Calculated properties

compound & space group & case & theory & remark & result \\
\hline
cubic AlAs & F$\bar{4}$3m, No. 216 & As recoil, PKA coordinated by 4 Al, 144-atom supercell, 0 K, recoil direction [1 0.08 0.09], 55° from the direction to a bonded neighbor, impact parameter 1.5 Å with the Al atom 4.5 Å ahead, single trajectory, PKA energy 14.3 eV & RPBE on r2SCAN geometries & not checked against measurements & E$_{stored}$ (relaxed defect configuration) 7.19 eV \\
InGaAs2 & - & recoiling As atom, CuAu-ordered zinc blende structure, bonded to 2 Ga and 2 In, 144-atom cell at 0 K, kicked along [0.53 -1 -0.79], 57° from pointing at a bonded neighbour, on a line that passes 1.5 Å from the In atom 4.7 Å ahead, one trajectory after a recoil of 11.9 eV & RPBE on r2SCAN geometries & not checked against measurements & E$_{stored}$ (relaxed defect configuration) 5.13 eV \\
hexagonal SiC & P6$_3$mc, No. 186 & Si recoil, 4H polytype, struck atom on one of the polytype's inequivalent sites, 4-fold coordinated by C, 192 atoms in the cell, 0 K, knock-on direction roughly 3° from [11$\bar{2}$0], 37° away from a bond, line passing 0.2 Å from the Si atom 3.1 Å ahead & r2SCAN molecular dynamics & not checked against measurements & total formation energy of the relaxed defects left by a recoil of 56.3 eV 11.78 eV; total formation energy of the relaxed defects left by a recoil of 61.6 eV 12.03 eV \\
cubic SiGe & F$\bar{4}$3m, No. 216 & Si recoil, PKA coordinated by 4 Ge, 144-atom supercell, 0 K, recoil direction [-1 0.15 0.55], 46° from the direction to a bonded neighbor, impact parameter 1.1 Å with the Ge atom 4.5 Å ahead & r2SCAN molecular dynamics & not checked against measurements; may depend on the cell's size, as an interstitial ended nearer an image of its vacancy & total formation energy of the relaxed defects left by a recoil of 61.6 eV 8.29 eV \\